DFT results

Task: estimate the r2SCAN result for Al₃BP₄ in Pmm2.
Answer: formation energy per atom -0.53 eV per atom

Task: estimate the PBEsol result for Ga4AlP4As in I-4m2.
Answer: formation energy per atom -0.42 eV per atom

Task: estimate the r2SCAN result for BaTiMnSb₂O in Pmmm.
Answer: formation energy per atom -1.33 eV per atom

Q: What does r2SCAN give for Ir2NiSi6 in P-3m1?
A: The formation energy per atom is -0.48 eV per atom.